Calculated properties

amorphous In-Ga oxide (In:Ga = 3:1), O atom (of a hydroxyl; neighbours In at 2.15 Å (which has 3 O), In at 2.20 Å (6 O); H at 1.028 Å; 1.03 Å from the defect) at interstitial H (charge -1; as a hydroxyl; nearest metals In at 2.6 Å, In at 2.6 Å, In at 2.9 Å, In at 3.2 Å and In at 3.5 Å); LAK ΔSCF on r2SCAN geometries (remark: a learned potential made the glass; metals trap two of the electrons, and in HSE06 such forms are almost never as stable as charge +1; without the cell's charged background, about 0.2 eV higher per unit of positive charge); core-level O 1s binding-energy shift (relative to its element's mean in the defect-free film) 0.67 eV
bare α-Al2O3(0001), O atom (in Cl2OW; bonded to W) of reacted WOCl4 (split into Cl2OW (on Al and O) and 2 × Cl (on Al)), coverage 0.73 per nm²; PBEsol ΔSCF on r2SCAN+rVV10 geometries (remark: not checked against measurements; other products may be lower; less sure, as electrons probably drifted into a level that the hole pulls down); core-level O 1s binding-energy shift (relative to O bonded to W in gaseous WOCl4) -2.12 eV
amorphous ternary oxide containing indium and zinc in a mole ratio of 5 to 1, O atom (neighbours Zn at 1.90 Å (which has 4 O), In at 2.14 Å (5 O), In at 2.17 Å (6 O), In at 2.48 Å (7 O); 3.91 Å from the defect) at an O vacancy holding one H (charge -1; as H on metal; the missing O was bonded to 3 In; nearest metals In at 1.9 Å, In at 2.0 Å, In at 3.4 Å, In at 3.5 Å and Zn at 3.5 Å); r2SCAN ΔSCF (remark: not checked against measurements; a learned potential made the glass; it may ionize in a larger cell; metals trap two of the electrons, and in HSE06 such forms are almost never as stable as charge +1; without the cell's charged background, about 0.2 eV higher per unit of positive charge); core-level O 1s binding-energy shift (relative to its element's mean in the defect-free film) -0.83 eV
clean C54 TiSi2(001) surface, O atom (bonded to Si and Ti of the surface) of reacted SO2 (split into 2 × O (on Si and Ti) and S (on Si and Ti)), areal coverage of 0.64 per square nanometer; RPBE ΔSCF on r2SCAN+rVV10 geometries (remark: not checked against measurements; the thin slab distorts; the surface is metastable, as it has a lower form; other products may be lower); core-level O 1s binding-energy shift (relative to O bonded to S in gaseous SO2, after adding the adsorbate-free surface's work function) -6.18 eV
amorphous ternary oxide containing indium and gallium in a mole ratio of 2 to 1, O atom (neighbours In at 2.09 Å (which has 5 O), In at 2.11 Å (6 O), In at 2.28 Å (6 O), In at 2.46 Å (6 O)), quenched, defect-free, sample ID 6; r2SCAN ΔSCF (remark: not checked against measurements; a learned potential made the glass); core-level O 1s binding-energy shift (relative to its element's mean in the defect-free film) -0.53 eV
HfO2/SiO2 on Si(001), O atom (bonded to 2 Si at 1.62 to 1.63 Å with an angle of 139°; 2.9 Å from the defect's centre; 0.7 Å into the amorphous SiO2 from the Si/SiO2 interface at the channel's upper face) at a Si dangling bond (backed by two Si and one O) with added SH (charge 0; at the Si/SiO2 interface at the channel's upper face) in a stack; PBEsol ΔSCF on HSE06 geometries (remark: atoms' shifts narrowly missed their lab check; one small model of the interface); core-level O 1s binding-energy shift (relative to the mean line inside the amorphous SiO2 on the channel's upper face without the defect) -0.55 eV; initial-state part of the O 1s shift (relative to the mean line inside the amorphous SiO2 on the channel's upper face without the defect) -0.02 eV; final-state (screening) part of the O 1s shift (relative to the mean line inside the amorphous SiO2 on the channel's upper face without the defect) -0.53 eV
HfO2/SiO2 bilayer on (001)-oriented Si0.75Ge0.25 epitaxially strained to the Si lattice, O atom (bonded to 1 Si at 1.62 Å and 1 Al at 1.69 Å with an angle of 133°; bonded to the added Al; 0.1 Å into the amorphous SiO2 from the Si0.75Ge0.25/SiO2 interface at the channel's lower face) at a Si dangling bond (backed by two Ge and one O) with Al in place of the Si (charge 0; 0.7 Å into the Si0.75Ge0.25 from the Si0.75Ge0.25/SiO2 interface at the channel's lower face) in a stack; PBEsol ΔSCF on HSE06 geometries (remark: atoms' shifts narrowly missed their lab check; one small model of the interface; the alloy is an ordered stand-in); core-level O 1s binding-energy shift (relative to the mean line inside the amorphous SiO2 on the channel's upper face without the defect) -1.73 eV; initial-state part of the O 1s shift (relative to the mean line inside the amorphous SiO2 on the channel's upper face without the defect) -0.64 eV; final-state (screening) part of the O 1s shift (relative to the mean line inside the amorphous SiO2 on the channel's upper face without the defect) -1.09 eV
amorphous In-Ga-Zn-O (In:Ga:Zn = 2:1:3), O atom (neighbours Ga at 1.84 Å (which has 4 O), Zn at 1.87 Å (4 O), In at 2.19 Å (6 O); 2.65 Å from the defect) at an O vacancy (charge +2; the missing O was bonded to 2 In and 1 Zn; nearest metals In at 2.3 Å, In at 2.5 Å, Zn at 2.8 Å, Ga at 2.9 Å and Ga at 3.0 Å); LAK ΔSCF on r2SCAN geometries (remark: not checked against measurements; a learned potential made the glass; without the cell's charged background, about 0.2 eV higher per unit of positive charge); core-level O 1s binding-energy shift (relative to its element's mean in the defect-free film) 0.39 eV
wurtzite ZnO(10-10) fluorinated to 11.9 F/nm², O atom (bonded to C, and to Zn of the surface; accepting an H bond from O) of intact adsorbed acetylacetone (enol), areal coverage of 0.75 per square nanometer; r2SCAN ΔSCF on r2SCAN+rVV10 geometries (remark: not checked against measurements; the surface is metastable, as it has a lower form; at best metastable, as a reacted form is lower; a bond of the surface opens); core-level O 1s binding-energy shift (relative to O bonded to C in gaseous Hacac) 1.63 eV; initial-state part of the O 1s shift (relative to O bonded to C in gaseous Hacac) 2.74 eV; final-state (screening) part of the O 1s shift (relative to O bonded to C in gaseous Hacac) -1.11 eV
amorphous Ga2O3, O atom (neighbours Ga at 1.85 Å (which has 4 O), Ga at 1.91 Å (5 O), Ga at 1.96 Å (5 O); 2.31 Å from the defect) at an O vacancy (charge +2; the missing O was bonded to 4 Ga; nearest metals Ga at 2.1 Å, Ga at 2.2 Å, Ga at 2.3 Å, Ga at 2.5 Å and Ga at 3.4 Å); LAK ΔSCF on r2SCAN geometries (remark: not checked against measurements; a learned potential made the glass; without the cell's charged background, about 0.2 eV higher per unit of positive charge); core-level O 1s binding-energy shift (relative to its element's mean in the defect-free film) 0.68 eV
amorphous Ga-Zn oxide (Ga:Zn = 1:2), O atom (neighbours Ga at 1.84 Å (which has 4 O), Zn at 1.89 Å (4 O), Zn at 1.92 Å (4 O); H at 2.26 Å; 2.26 Å from the defect) at interstitial H (charge -1; as H on metal; nearest metals Ga at 1.5 Å, Ga at 2.6 Å, Zn at 2.9 Å, Zn at 3.0 Å and Ga at 3.1 Å); r2SCAN ΔSCF (remark: not checked against measurements; a learned potential made the glass; usually not the lowest form at this charge; includes a lasting rearrangement of the glass; without the cell's charged background, about 0.2 eV higher per unit of positive charge); core-level O 1s binding-energy shift (relative to its element's mean in the defect-free film) -0.44 eV
rutile TiO2 [#136], Hg-for-Ti substitution (Hg_{Ti}), charge -2, atom: O with 2 Ti at 1.86 to 1.87 Å and 1 Hg at 2.14 Å, 2.1 Å from the defect; HSE06 ΔSCF on r2SCAN geometries (remark: such values missed their lab check); core-level O 1s binding-energy shift (relative to the perfect crystal) 0.04 eV
SiO2 on Si(001), O atom (bonded to 1 C at 1.42 Å and 1 Si at 1.61 Å with an angle of 121°; bonded to the added C; 3.9 Å into the amorphous SiO2 from the interface) at an O dangling bond (backed by one Si) with added CH3 (charge 0; 4.8 Å into the amorphous SiO2 from the interface) in a stack; r2SCAN ΔSCF on HSE06 geometries (remark: atoms' shifts narrowly missed their lab check; one small model of the interface); core-level O 1s binding-energy shift (relative to the mean line inside the amorphous SiO2 without the defect) -0.30 eV
Al2O3/GaN(0001), O atom (bonded to 3 Al at 1.78 to 1.85 Å; 3.5 Å from the defect's centre; 1.4 Å into the amorphous Al2O3 from the interface at the N face (000-1) of GaN) at an N dangling bond (backed by three Ga) with O in place of the N (charge 0; 1.2 Å into the GaN from the interface at the N face (000-1) of GaN) in a stack; HSE06 ΔSCF (remark: atoms' shifts narrowly missed their lab check; one small model of the interface; the glass has partly ordered); core-level O 1s binding-energy shift (relative to the mean line inside the amorphous Al2O3 without the defect) 0.68 eV
a-HfO2 on monolayer WS2, O atom (bonded to 1 O at 1.44 Å and 3 Hf at 2.30 to 2.32 Å; 1.4 Å from the defect's centre; 3.2 Å into the amorphous HfO2 from the interface) at an O dangling bond (backed by one Hf) (charge +1; 2.5 Å into the amorphous HfO2 from the interface) in a stack; HSE06 ΔSCF on HSE06+D3(BJ) geometries (remark: atoms' shifts narrowly missed their lab check; one small model of the interface; atoms move off their sites); core-level O 1s binding-energy shift (relative to the mean line inside the amorphous HfO2 without the defect) 2.80 eV
amorphous SiO2 with 4.1 OH per nm², O atom (in C8H20HfO4; bonded to C and Hf, and to Si of the surface) of reacted Hf(OEt)4 (split into C6H15HfO3 (on O) and C2H5O (on Si)), coverage 0.34 per nm²; HSE06 ΔSCF on r2SCAN+rVV10 geometries (remark: not checked against measurements; one small patch, and a learned potential made the glass; the surface is metastable, as it has a lower form; other products may be lower); core-level O 1s binding-energy shift (relative to O bonded to C and Hf in gaseous Hf(OEt)4, a mean over 4 such atoms) 1.72 eV
amorphous Ga-Zn oxide (Ga:Zn = 5:1), O atom (neighbours Ga at 1.87 Å (which has 5 O), Ga at 1.90 Å (3 O), Ga at 1.91 Å (3 O); 2.25 Å from the defect) at an O vacancy with one H 2.8 Å away (charge -1; as H on metal; the missing O was bonded to 3 Ga; the metals nearest to the vacant site are Ga at 1.5 Å, Ga at 1.6 Å, Ga at 2.3 Å, Ga at 2.9 Å and Ga at 3.1 Å); HSE06 ΔSCF on r2SCAN geometries (remark: not checked against measurements; a learned potential made the glass; metals trap two of the electrons; without the cell's charged background, about 0.2 eV higher per unit of positive charge); core-level O 1s binding-energy shift (relative to its element's mean in the defect-free film) -0.69 eV
amorphous ternary oxide containing indium and zinc in a mole ratio of 1 to 2, O atom (neighbours Zn at 1.92 Å (which has 4 O), Zn at 1.93 Å (4 O), In at 2.08 Å (6 O)), quenched, defect-free, sample ID 4; HSE06 ΔSCF on r2SCAN geometries (remark: not checked against measurements; a learned potential made the glass); core-level O 1s binding-energy shift (relative to its element's mean in the defect-free film) -0.48 eV
amorphous ternary oxide containing indium and gallium in a mole ratio of 1 to 5, O atom (neighbours Ga at 1.93 Å (which has 5 O), In at 2.02 Å (4 O), In at 2.11 Å (5 O); 3.42 Å from the defect) at interstitial H (charge -1; as H on metal; nearest metals In at 1.8 Å, In at 2.0 Å, Ga at 2.8 Å, Ga at 2.8 Å and In at 3.2 Å); LAK ΔSCF on r2SCAN geometries (remark: not checked against measurements; a learned potential made the glass; usually not the lowest form at this charge; includes a lasting rearrangement of the glass; without the cell's charged background, about 0.2 eV higher per unit of positive charge); core-level O 1s binding-energy shift (relative to its element's mean in the defect-free film) -0.62 eV
OH-terminated bixbyite In2O3(111) with a bridging OH density of 3.4 nm⁻², O atom (in CH4InO; bonded to H and In; accepting an H bond from O) of the adsorbed product of the step O-InMe2* + H2O → O-InMe(OH)* + CH4 (earlier: InMe3 binds at O-H and loses Me as CH4), areal coverage of 0.56 per square nanometer; r2SCAN ΔSCF on r2SCAN+rVV10 geometries (remark: not checked against measurements; the product may have lower forms); core-level O 1s binding-energy shift (relative to O bonded to 2 H in gaseous H2O) -4.06 eV; initial-state part of the O 1s shift (relative to O bonded to 2 H in gaseous H2O) -1.01 eV; final-state (screening) part of the O 1s shift (relative to O bonded to 2 H in gaseous H2O) -3.05 eV
clean Pt(111) surface, O atom (in OH; bonded to H, and to Pt of the surface; accepting an H bond from O) of reacted H2O2 (split into 2 × OH (on Pt)), areal coverage of 0.94 per square nanometer; PBEsol ΔSCF on r2SCAN+rVV10 geometries (remark: not checked against measurements; other products may be lower); core-level O 1s binding-energy shift (relative to O bonded to H and O in gaseous H2O2, after adding the adsorbate-free surface's work function) -5.10 eV
Mo(110)–monoclinic HfO2(010)–Mo(110) junction with O added at an areal density of 5.6 nm⁻², O atom (bonded to 3 Hf at 2.04 to 2.13 Å; 2.6 Å from the defect's centre; 3.8 Å into the monoclinic HfO2(010) from the electrode's outer plane) at interstitial H (1.6 Å into the monoclinic HfO2(010) from the electrode's outer plane) in a stack; r2SCAN ΔSCF (remark: atoms' shifts narrowly missed their lab check; one small model of the interface; the shift's zero is unsure by a few tenths of an eV); core-level O 1s binding-energy shift (relative to the mean line 3 to 5.5 Å from the metal in the monoclinic HfO2(010) without the defect) -0.42 eV
m-HfO2(001) on a-SiO2, O atom (bonded to 2 Hf at 1.90 to 1.99 Å with an angle of 116°; 3.6 Å from the defect's centre; 0.2 Å into the monoclinic HfO2 from the interface) at Y on Hf's site (charge -1; 0.9 Å into the monoclinic HfO2 from the interface) in a stack; HSE06 ΔSCF (remark: atoms' shifts narrowly missed their lab check; one small model of the interface); core-level O 1s binding-energy shift (relative to the mean line inside the monoclinic HfO2 without the defect) -1.30 eV
chlorinated monoclinic HfO2 (-111), terminal Cl density 2.3 nm⁻², bridging Cl density 6.9 nm⁻², O atom (bonded to H and C; donating an H bond to Cl) of intact adsorbed HCOOH, areal coverage of 0.76 per square nanometer; r2SCAN ΔSCF on r2SCAN+rVV10 geometries (remark: not checked against measurements); core-level O 1s binding-energy shift (relative to O bonded to H and C in gaseous HCOOH) -0.60 eV; initial-state part of the O 1s shift (relative to O bonded to H and C in gaseous HCOOH) 1.29 eV; final-state (screening) part of the O 1s shift (relative to O bonded to H and C in gaseous HCOOH) -1.89 eV